{"formula": "PdPtSi4V6", "sg": "No. 6", "xc": "r2SCAN", "Si–neighbour distance averaged over the 10 closest atoms [Å]": 2.595}